- RbCsAuBi (Ama2): r2SCAN meta-GGA ΔE_f -0.53 eV atom⁻¹
- Pb6SeSTe4 (C2/m): r2SCAN meta-GGA ΔE_f -0.56 eV atom⁻¹
- Zr8CN (Fm-3m): TPSS (remark: doubtful: it includes the strain energy of another functional's geometry) ΔE_f -0.55 eV atom⁻¹
- Ag2Li2ZrO4 (C2/m): DFT (PBEsol) ΔE_f -1.73 eV atom⁻¹
- Ba2CdO3 (P-3m1): LAK ΔE_f -2.26 eV atom⁻¹
- Y2AuCu3 (P4mm): mBEEF (remark: doubtful: it includes the strain energy of another functional's geometry) ΔE_f -0.41 eV atom⁻¹
- InSn (P4/mmm): RPA@r²SCAN ΔE_f 0.07 eV atom⁻¹
- AgInTeSe (I212121): DFT (PBEsol) ΔE_f -0.28 eV atom⁻¹
- Ca3N2 (P63/mmc): r2SCAN meta-GGA ΔE_f -0.87 eV atom⁻¹ [lab value: Ca3N2 (Ia-3): formation enthalpy = -430 kJ/mol]
- gallium(II) oxide (Immm): HSE06 hybrid DFT (remark: doubtful: it includes the strain energy of another functional's geometry) ΔE_f -1.62 eV atom⁻¹
- ordered Zn0.25Cd0.75Te (P3m1): TM ΔE_f -0.32 eV atom⁻¹
- ZrNb2N3 (P4/nmm): DFT (PBEsol) ΔE_f -1.41 eV atom⁻¹